DFT results

InGaZnO4 with an amorphous structure, In atom (bonded to 5 O at 2.06 to 2.17 Å), non-defective cell, melt-quench realization 4
functional: HSE06 on r²SCAN geometries
remark: such values missed their lab check, which had only other elements; a learned potential made the glass
nuclear quadrupole interaction constant C_Q(¹¹⁵In): -135 MHz